crystal & space group & case & theory & result \\
\hline
monoclinic Ca$_{4}$AgAuO$_{6}$ & No. 12 & 1 + 1 superlattice & r2SCAN meta-GGA & density 5.656 g/cm³; mean distance to the nearest neighbour 2.204 Å; lattice constant a 10.37 Å; lattice constant b 4.652 Å; lattice constant c 6.945 Å; β of the conventional cell 100.5 ° \\
MnFeW2P4 & P-3m1 & 1 + 1 superlattice & TASK & net magnetic moment 0.50 μB/atom \\
tetragonal TaAgCu$_{2}$ & No. 139 & - & r2SCAN meta-GGA & volume 14.3 Å³/atom \\
rutile WO2 & P42/mnm & - & SCAN+rVV10 & calculated band gap 0.00 eV \\